DFT results

According to an optimally tuned hybrid (PBE-based), K2S2Zn (Ibam) has a tuned fraction of short-range exact exchange of 35.4 % and a position variance ⟨r²⟩ − ⟨r⟩² of the tuning Wannier function of 5.60 Å².
According to an optimally tuned hybrid (PBE-based), TlB2F7 (P31) has a tuned fraction of short-range exact exchange of 64.9 % and a position variance ⟨r²⟩ − ⟨r⟩² of the tuning Wannier function of 1.13 Å².
At the an optimally tuned hybrid (PBE-based) level, Cu2WSe4 (I-42m) shows a tuned fraction of short-range exact exchange of 24.4 % and a position variance ⟨r²⟩ − ⟨r⟩² of the tuning Wannier function of 2.72 Å².
At the an optimally tuned hybrid (PBE-based) level, monoclinic Ag2CO3 shows a tuned fraction of short-range exact exchange of 37.7 % and a position variance ⟨r²⟩ − ⟨r⟩² of the tuning Wannier function of 1.08 Å².
At the an optimally tuned hybrid (PBE-based) level, elpasolite AlF6NaRb2 (Fm-3m) shows a tuned fraction of short-range exact exchange of 45.8 % and a position variance ⟨r²⟩ − ⟨r⟩² of the tuning Wannier function of 0.87 Å².
According to an optimally tuned hybrid (PBE-based), orthorhombic perovskite O3SnSr (Pnma) has a tuned fraction of short-range exact exchange of 25.3 % and a position variance ⟨r²⟩ − ⟨r⟩² of the tuning Wannier function of 1.14 Å².
According to an optimally tuned hybrid (PBE-based), CaN4Si2Sr (P-1) has a tuned fraction of short-range exact exchange of 25.1 % and a position variance ⟨r²⟩ − ⟨r⟩² of the tuning Wannier function of 1.66 Å².
According to an optimally tuned hybrid (PBE-based), F2Ra2Te (I4/mmm) has a tuned fraction of short-range exact exchange of 38.4 % and a position variance ⟨r²⟩ − ⟨r⟩² of the tuning Wannier function of 4.68 Å².
According to an optimally tuned hybrid (PBE-based), RbZnP3O9 (R3) has a tuned fraction of short-range exact exchange of 36.0 % and a position variance ⟨r²⟩ − ⟨r⟩² of the tuning Wannier function of 1.50 Å².
At the an optimally tuned hybrid (PBE-based) level, Br6Tl3Y (P21/c) shows a tuned fraction of short-range exact exchange of 43.6 % and a position variance ⟨r²⟩ − ⟨r⟩² of the tuning Wannier function of 2.77 Å².
According to an optimally tuned hybrid (PBE-based), Cs2F6HgPb (Fm-3m) has a tuned fraction of short-range exact exchange of 36.9 % and a position variance ⟨r²⟩ − ⟨r⟩² of the tuning Wannier function of 0.94 Å².
According to an optimally tuned hybrid (PBE-based), Ba2CaO6Po (C2/m) has a tuned fraction of short-range exact exchange of 22.0 % and a position variance ⟨r²⟩ − ⟨r⟩² of the tuning Wannier function of 1.78 Å².
At the an optimally tuned hybrid (PBE-based) level, AlF6KTl2 (Fm-3m) shows a tuned fraction of short-range exact exchange of 63.9 % and a position variance ⟨r²⟩ − ⟨r⟩² of the tuning Wannier function of 1.92 Å².
According to an optimally tuned hybrid (PBE-based), tetragonal GeO2 has a tuned fraction of short-range exact exchange of 26.8 % and a position variance ⟨r²⟩ − ⟨r⟩² of the tuning Wannier function of 0.77 Å².
At the an optimally tuned hybrid (PBE-based) level, Br5Rh2Te (C2/m) shows a tuned fraction of short-range exact exchange of 34.4 % and a position variance ⟨r²⟩ − ⟨r⟩² of the tuning Wannier function of 1.77 Å².
According to an optimally tuned hybrid (PBE-based), As2CaMgZn (P3m1) has a tuned fraction of short-range exact exchange of 29.5 % and a position variance ⟨r²⟩ − ⟨r⟩² of the tuning Wannier function of 3.36 Å².
According to an optimally tuned hybrid (PBE-based), LaNaO8W2 (I-4) has a tuned fraction of short-range exact exchange of 24.4 % and a position variance ⟨r²⟩ − ⟨r⟩² of the tuning Wannier function of 1.09 Å².
At the an optimally tuned hybrid (PBE-based) level, vacancy-ordered double perovskite Cs2I6Pt shows a tuned fraction of short-range exact exchange of 39.5 % and a position variance ⟨r²⟩ − ⟨r⟩² of the tuning Wannier function of 4.18 Å².
According to an optimally tuned hybrid (PBE-based), LiGaO2 (Pna21) has a tuned fraction of short-range exact exchange of 30.3 % and a position variance ⟨r²⟩ − ⟨r⟩² of the tuning Wannier function of 0.89 Å².
At the an optimally tuned hybrid (PBE-based) level, Ba2SrTeO6 (R-3) shows a tuned fraction of short-range exact exchange of 25.2 % and a position variance ⟨r²⟩ − ⟨r⟩² of the tuning Wannier function of 1.76 Å².
According to an optimally tuned hybrid (PBE-based), Al2Se4Zn (Amm2) has a tuned fraction of short-range exact exchange of 40.1 % and a position variance ⟨r²⟩ − ⟨r⟩² of the tuning Wannier function of 2.30 Å².
According to an optimally tuned hybrid (PBE-based), CdS4Sc2 (Fd-3m) has a tuned fraction of short-range exact exchange of 30.9 % and a position variance ⟨r²⟩ − ⟨r⟩² of the tuning Wannier function of 2.19 Å².
At the an optimally tuned hybrid (PBE-based) level, Cl5CsHg2 (C2/m) shows a tuned fraction of short-range exact exchange of 39.3 % and a position variance ⟨r²⟩ − ⟨r⟩² of the tuning Wannier function of 1.55 Å².
At the an optimally tuned hybrid (PBE-based) level, MgZn3Te4 (I-42m) shows a tuned fraction of short-range exact exchange of 36.1 % and a position variance ⟨r²⟩ − ⟨r⟩² of the tuning Wannier function of 3.39 Å².
According to an optimally tuned hybrid (PBE-based), B4O7Pb (Pmn21) has a tuned fraction of short-range exact exchange of 32.3 % and a position variance ⟨r²⟩ − ⟨r⟩² of the tuning Wannier function of 0.88 Å².
At the an optimally tuned hybrid (PBE-based) level, BaC2HgO6 (P21/c) shows a tuned fraction of short-range exact exchange of 34.4 % and a position variance ⟨r²⟩ − ⟨r⟩² of the tuning Wannier function of 1.78 Å².
According to an optimally tuned hybrid (PBE-based), BaKSb (P63/mmc) has a tuned fraction of short-range exact exchange of 25.0 % and a position variance ⟨r²⟩ − ⟨r⟩² of the tuning Wannier function of 4.38 Å².
According to an optimally tuned hybrid (PBE-based), O5TeW (C2) has a tuned fraction of short-range exact exchange of 21.2 % and a position variance ⟨r²⟩ − ⟨r⟩² of the tuning Wannier function of 1.07 Å².
According to an optimally tuned hybrid (PBE-based), WSe2 (P-6m2) has a tuned fraction of short-range exact exchange of 4.2 % and a position variance ⟨r²⟩ − ⟨r⟩² of the tuning Wannier function of 4.23 Å².
According to an optimally tuned hybrid (PBE-based), Li2MgZrO4 (I-4m2) has a tuned fraction of short-range exact exchange of 28.9 % and a position variance ⟨r²⟩ − ⟨r⟩² of the tuning Wannier function of 1.01 Å².
At the an optimally tuned hybrid (PBE-based) level, Al2CaTe4 (I422) shows a tuned fraction of short-range exact exchange of 35.4 % and a position variance ⟨r²⟩ − ⟨r⟩² of the tuning Wannier function of 3.03 Å².
At the an optimally tuned hybrid (PBE-based) level, F6HgRb2Zn (Fm-3m) shows a tuned fraction of short-range exact exchange of 39.2 % and a position variance ⟨r²⟩ − ⟨r⟩² of the tuning Wannier function of 0.72 Å².